Simulation summary

SiOCN (amorphous, 11 at% H, model formula Si<sub>40</sub>O<sub>40</sub>N<sub>18</sub>C<sub>10</sub>H<sub>14</sub>), reaction Si-O + CH3OH → Si-OCH3 + H-O of one molecule with one Si-O bond, one bond chosen as representative, 1.6 Å long, coordination 3 O + 1 C at the attacked Si and 2 Si at the leaving O, angle at that O 120°
functional: r²SCAN+rVV10
remark: not checked against measurements; the glass is a bond-switching model
reactant complex energy with respect to the isolated molecule and the empty glass: -0.81 eV

B/P co-doped amorphous silica (3 B and 2 P per 14 Si, Si<sub>28</sub>B<sub>6</sub>P<sub>4</sub>O<sub>75</sub> supercell), reaction P-O + HBr → P-Br + H-O of one molecule with one P-O bond, one site selected for low TS energy, d(P–O) = 1.56 Å, ∠P–O–B = 110°, attacked P with 4 O neighbors, leaving O with 1 B and 1 P
functional: r²SCAN+rVV10
remark: not checked against measurements; the glass is a bond-switching model; other bonds change too; the molecule is no longer intact at the start; includes a lasting rearrangement of the glass
reactant complex energy with respect to the isolated molecule and the empty glass: -0.38 eV

As<sub>2</sub>Se<sub>3</sub> (amorphous), reaction As-As + HCl → As-Cl + H-As of one molecule with one As-As bond, at a representative 2.5 Å bond whose attacked As binds 2 Se and 1 As and whose leaving As binds 2 Se and 1 As at 89° and 101° to the bond
functional: rev-vdW-DF2 on r²SCAN+rVV10 geometries
remark: not checked against measurements; a learned potential made the glass
reactant complex energy with respect to the isolated molecule and the empty glass: 0.15 eV

amorphous WO3, reaction W-O + H2S → W-SH + H-O of one molecule with one W-O bond, at one 1.81 Å bond picked as typical, with the attacked W bonded to 4 O, and the leaving O to 2 W at an angle of 124° to the bond
functional: rev-vdW-DF2 on r²SCAN+rVV10 geometries
remark: not checked against measurements; a learned potential made the glass; its cells are open ones, with large voids; the search is unsure in glasses with a metal
reactant complex energy with respect to the isolated molecule and the empty glass: -0.42 eV

HfAl<sub>2</sub>O<sub>5</sub> (amorphous), reaction Al-O + H2 → Al-H + H-O of one molecule with one Al-O bond, single site chosen for a low-energy product: bond length 1.73 Å, Al under attack bound to 4 O, departing O bound to 3 Al with angles of 116° and 125° to that bond
functional: rev-vdW-DF2 on r²SCAN+rVV10 geometries
remark: not checked against measurements; a learned potential made the glass; the search is unsure in glasses with a metal
reactant complex energy with respect to the isolated molecule and the empty glass: 0.57 eV

a-C:H with a hydrogen content of 36 at.% (simulation cell C<sub>96</sub>H<sub>54</sub>), reaction C=C + HCl → C(Cl)-CH of one molecule with one C=C bond, typical C=C bond (1.32 Å) whose attacked C has 3 C neighbours and whose other C has 3 C neighbours angled at 116° and 126° to the bond
functional: r²SCAN+rVV10
remark: not checked against measurements; the glass is a bond-switching model
reactant complex energy with respect to the isolated molecule and the empty glass: -0.47 eV

La<sub>2</sub>Si<sub>2</sub>O<sub>7</sub> (amorphous), reaction Si-O + CH3OH → Si-OCH3 + H-O of one molecule with one Si-O bond, at one 1.63 Å bond picked for a low transition state and for a low product, with the attacked Si bonded to 4 O, and the leaving O to 1 Si and 2 La at angles of 100° and 130° to the bond
functional: PBE0-D3(BJ) on r²SCAN+rVV10 geometries
remark: not checked against measurements; a learned potential made the glass; other bonds change too; the search is unsure in glasses with a metal; includes a lasting rearrangement of the glass
reactant complex energy with respect to the isolated molecule and the empty glass: -0.16 eV

bridged organosilica glass (SiCOH) with 25% CH<sub>2</sub> and 75% O bridges (simulated as Si<sub>32</sub>C<sub>16</sub>O<sub>48</sub>H<sub>32</sub>), reaction Si-O + CH3OH → Si-OCH3 + H-O of one molecule with one Si-O bond, a single typical 1.62 Å bond between the attacked Si (bound to 4 O) and the leaving O (bound to 2 Si, bond angle 128°)
functional: PBE0-D3(BJ) on r²SCAN+rVV10 geometries
remark: not checked against measurements; the glass is a bond-switching model
reactant complex energy with respect to the isolated molecule and the empty glass: -0.50 eV